crystal & space group & case & theory & remark & specific surface energy [J/m^2] \\
\hline
ordered NiGe0.75Si0.25 & P2_1/m, no. 11 & (103) slab, non-spin-polarized & r²SCAN & - & 1.66 \\
Ag2SbTb5 & Fmmm, no. 69 & (331) slab & r2SCAN+rVV10 & - & 1.17 \\
La5Sc3Ti3O18 & P-1 & (110) surface & r²SCAN & - & 1.28 \\
Ni7Sn6Zr6 & P3m1, no. 156 & (10-12) slab, non-spin-polarized & r²SCAN & - & 1.84 \\
BaGa4O7 & P6_3/m, no. 176 & (20-21) slab & r²SCAN & - & 1.19 \\
Bi3S4SbSe4 & Cm, no. 8 & (311) slab & r2SCAN+rVV10 & - & 0.46 \\
Cd2SnGeP4 & I-4 & (211) surface & r²SCAN & - & 0.75 \\
Sc2WOs3 & P-3m1 & (11-20) surface & r²SCAN & - & 2.68 \\
KBa2VO5 & I4/mcm & (100) surface & r²SCAN & - & 0.55 \\
Ga3GeSr2 & Fmmm, no. 69 & (110) slab & r²SCAN & - & 0.90 \\
Mo2S4Se2Si & Cmm2, no. 35 & (010) slab & r2SCAN+rVV10 & - & 0.11 \\
Cs2AuH2 & I4/mmm & (310) surface & r2SCAN+rVV10 & perhaps lowered by a distortion & 0.25 \\
LaRhSi3 & I4mm & (110) surface & r²SCAN & - & 1.27 \\
GeMoO4 & P2/c, no. 13 & (10-1) slab & r2SCAN+U & - & 1.36 \\
KNdSeTe & R3m, no. 160 & (11-20) slab & r2SCAN+rVV10 & - & 0.68 \\
SrCa3Lu8O16 & P-4m2 & (211) surface & r²SCAN & may be polar & 1.45 \\
(N2O)(SO2F2)3 & P1 & (001) surface & r2SCAN+rVV10 & - & 0.13 \\
Ca2Cl5Cs & Cmmm, no. 65 & (001) slab & r2SCAN+rVV10 & - & 0.36 \\
OSb3Y4 & C2/m, no. 12 & (201) slab & r²SCAN & perhaps lowered by a distortion & 0.35 \\
Ba2O9Sr3 & I4/mmm, no. 139 & (110) slab & r²SCAN & - & 0.50 \\
In2La3RbTe3 & P3m1, no. 156 & (10-13) slab & r2SCAN+rVV10 & - & 0.60 \\
TiMo2B2 & P4/mbm & (201) surface & r²SCAN & - & 3.03 \\
In2Se5 & C2/m, no. 12 & (001) slab & r2SCAN+rVV10 & perhaps lowered by a distortion & 0.19 \\
Al15As31Ga16Si2 & Cm, no. 8 & (010) slab & r²SCAN & - & 1.01 \\